Calculated properties

When P-31m SrSb2O6(10-12) with a P63mc GaN(11-20) overlayer is calculated with r²SCAN+rVV10, the work of separation per unit area is 1.52 J/m2, the closest atomic contact across the interface is 1.97 angstrom and the interface dipole is 0.599 eV.